Computed values

Formula  Symmetry  System  Method  Remark  Result
ZnMgO₂  Pmc2₁  Sb incorporated on the Zn sublattice, an ordered alloy, in the growth that favours it most, with chemical potentials relative to the elements of 0 eV for Sb and -0.81 eV for Zn  r²SCAN with HSE06 band edges  the host itself is unstable; the chemical potentials are unsure; not checked against measurements  formation energy with Fermi level at valence band top (charge +1) -0.74 eV; formation energy with Fermi level in mid gap 1.20 eV
wurtzite beryllium oxide  -  Ir incorporated on the Be sublattice, with the pure elements as reservoirs  HSE  an unsure finite-size correction; a hybrid suits this metal reservoir poorly; not checked against measurements  formation energy with Fermi level at valence band top (charge -5) 46.97 eV
Zn₃MgSe₄  P4̄3m  B incorporated on the Mg sublattice, an ordered alloy, in the growth that favours it most, with chemical potentials relative to the elements of -0.17 eV for B and -2.64 eV for Mg  r²SCAN with HSE06 band edges  not checked against measurements  formation energy with Fermi level at valence band top (charge +1) -0.16 eV; formation energy with Fermi level at valence band top (charge -1) 5.16 eV; formation energy with Fermi level in mid gap 1.16 eV
tetragonal lead titanate  -  Rh incorporated on the Ti sublattice, with the pure elements as reservoirs  HSE  a lower state may be missing; a hybrid suits this metal reservoir poorly; not checked against measurements  formation energy with Fermi level at valence band top (charge -2) 11.49 eV; formation energy with Fermi level at valence band top (charge -3) 14.45 eV
tetragonal hafnium oxide  -  Rh incorporated on the Hf sublattice, with the pure elements as reservoirs  HSE  a hybrid suits this metal reservoir poorly; not checked against measurements  formation energy with Fermi level at valence band top (charge -3) 19.55 eV
ferroelectric LiTaO3  R3c  Er on Li's site, in the growth that favours it most, with chemical potentials relative to the elements of -3.38 eV for Er and -1.27 eV for Li  r²SCAN with HSE06 band edges  the guest's 4f shell is frozen; not checked against measurements  formation energy with Fermi level at valence band top (charge +2) -7.47 eV; formation energy with Fermi level in mid gap -2.03 eV
AlIn₃As₄  P4̄3m  Te incorporated on the As sublattice, an ordered alloy, in the growth that favours it most, with chemical potentials relative to the elements of -0.35 eV for Te and -0.2 eV for As  r²SCAN+rVV10 with HSE06 band edges + a hydrogenic model with r²SCAN's band mass  not checked against measurements  formation energy with Fermi level at valence band top (charge 0) 0.54 eV
B3 aluminum phosphide  -  Ag incorporated on the Al sublattice, in the growth that favours it most, with chemical potentials relative to the elements of 0 eV for Ag and -1.42 eV for Al  r²SCAN with HSE06 band edges + a polaron self-interaction correction  not checked against measurements  formation energy with Fermi level at valence band top (charge -1) 3.14 eV; formation energy with Fermi level in mid gap 2.00 eV
orthorhombic antimony selenide  Pnma  interstitial Ti atom, in the growth that favours it most, with chemical potentials relative to the elements of -2.97 eV for Ti  r²SCAN+rVV10 with HSE06 band edges  a lower state may be missing; not checked against measurements  formation energy with Fermi level at valence band top (charge +4) -1.39 eV; formation energy with Fermi level at valence band top (charge +3) -0.58 eV; formation energy with Fermi level at valence band top (charge +2) 0.42 eV; formation energy with Fermi level at valence band top (charge +1) 1.78 eV; formation energy with Fermi level at valence band top (charge 0) 2.47 eV; formation energy with Fermi level at valence band top (charge -1) 3.51 eV
CdMg₃Te₄  P4̄3m  K incorporated on the Cd sublattice, an ordered alloy, in the growth that favours it most, with chemical potentials relative to the elements of -2.04 eV for K and -0.94 eV for Cd  r²SCAN+rVV10 with HSE06 band edges + a polaron self-interaction correction  not converged with the cell's size; not checked against measurements  formation energy with Fermi level at valence band top (charge 0) 1.77 eV
ZnMgSe₂  P4̄m2  Rh incorporated on the Mg sublattice, an ordered alloy, in the growth that favours it most, with chemical potentials relative to the elements of -0.05 eV for Rh and -2.11 eV for Mg  r²SCAN+rVV10 with HSE06 band edges  not checked against measurements  formation energy with Fermi level at valence band top (charge +2) 0.61 eV; formation energy with Fermi level at valence band top (charge +1) 0.91 eV; formation energy with Fermi level at valence band top (charge 0) 1.71 eV; formation energy with Fermi level at valence band top (charge -1) 4.03 eV; formation energy with Fermi level at valence band top (charge -2) 7.25 eV; formation energy with Fermi level in mid gap 1.71 eV
Zn₄SeS₃  P4̄3m  B incorporated on the S sublattice, an ordered alloy, in the growth that favours it most, with chemical potentials relative to the elements of -0.04 eV for B and -1.97 eV for S  r²SCAN with HSE06 band edges  not checked against measurements  formation energy with Fermi level at valence band top (charge +3) 1.51 eV; formation energy with Fermi level at valence band top (charge +2) 2.58 eV; formation energy with Fermi level at valence band top (charge 0) 4.11 eV; formation energy with Fermi level at valence band top (charge -1) 5.45 eV; formation energy with Fermi level at valence band top (charge -2) 7.87 eV; formation energy with Fermi level in mid gap 3.93 eV